| Formula | Symmetry | Theory | Enthalpy of mixing ΔH_mix from the Pmm2 end members CdZn3Se3Te and CdZn3S3Te [meV/atom] |
|---|---|---|---|
| Cd2Zn6SeS5Te2 | Cmm2 | DFT (PBE) | 3.131 |